Calculated properties

formula, case, theory, remark, result
amorphous ternary oxide containing indium and gallium in a mole ratio of 2 to 1, "O atom (bonded to 2 In and 2 Ga; 3.18 Å from the defect) at an O vacancy (charge +2; the missing O was bonded to 4 In; nearest metals In at 1.8 Å, In at 2.3 Å, In at 2.5 Å, In at 2.8 Å and Ga at 3.5 Å)", LAK on r²SCAN geometries, such values missed their lab check; a learned potential made the glass; includes a lasting rearrangement of the glass, ¹⁷O C_Q 2.85 MHz
low-density non-crystalline InGaZnO4 (mass density 4.75 g/cm³), "O atom (bonded to 1 In and 2 Ga; 3.43 Å from the defect) at two interstitial H from a split H2 (charge 0; as one H on metal and a hydroxyl; the metals nearest to either H are Zn at 1.9 Å, In at 1.9 Å, Ga at 2.4 Å, In at 2.5 Å and Zn at 3.2 Å)", HSE06 on r²SCAN geometries, such values missed their lab check; a learned potential made the glass, ¹⁷O C_Q 5.86 MHz
amorphous ternary oxide containing indium and gallium in a mole ratio of 1 to 5, "O atom (bonded to 3 Ga at 1.88 to 1.94 Å), defect-free quenched configuration #7", DFT-r2SCAN, such values missed their lab check; a learned potential made the glass, ¹⁷O C_Q 4.85 MHz; asymmetry parameter of the nuclear quadrupole interaction 0.20
amorphous Ga-Zn oxide (Ga:Zn = 1:5), "O atom (of a hydroxyl; neighbours Zn at 1.99 Å (which has 4 O), Zn at 1.99 Å (4 O), Zn at 2.03 Å (4 O); H at 0.966 Å; 0.97 Å from the defect) at an O vacancy holding two H (charge +2; as one H on metal and a hydroxyl; the missing O was bonded to 2 Ga and 1 Zn; nearest metals Ga at 1.7 Å, Zn at 2.0 Å, Ga at 2.9 Å, Zn at 3.0 Å and Ga at 3.3 Å)", DFT-r2SCAN, such values missed their lab check; a learned potential made the glass, ¹⁷O C_Q -6.35 MHz; asymmetry parameter of the nuclear quadrupole interaction 0.07